DFT results

At the harmonic transition-state theory on r²SCAN+rVV10//rev-vdW-DF2 level, *(CH$_{3}$)$_{3}$CN + *O → *CH$_{3}$C(CH$_{2}$)(CH$_{3}$)N + *OH on Mo(321) (remark: the same calculation in rev-vdW-DF2 missed its lab check on barriers) shows a log10 k$_{fwd}$ (s⁻¹ per site, unit coverages) at 200 °C of -1.4, a log10 k$_{fwd}$ (s⁻¹ per site, unit coverages) at 300 °C of 1.0, a log10 k$_{fwd}$ (s⁻¹ per site, unit coverages) at 400 °C of 2.6 and a log10 of the reverse rate coefficient in s⁻¹ per surface site at 300 °C, for unit coverages of the reacting species of 1.8.

At the harmonic transition-state theory on RPBE//rev-vdW-DF2 level, *CH$_{2}$CH + *O → *C$_{2}$H$_{2}$ + *OH on Ir(111) shows a log10 k$_{fwd}$ (s⁻¹ per site, unit coverages) at 200 °C of 1.0, a log10 k$_{fwd}$ (s⁻¹ per site, unit coverages) at 300 °C of 3.2, a log10 k$_{fwd}$ (s⁻¹ per site, unit coverages) at 400 °C of 4.8 and a log10 of the reverse rate coefficient in s⁻¹ per surface site at 300 °C, for unit coverages of the reacting species of 2.2.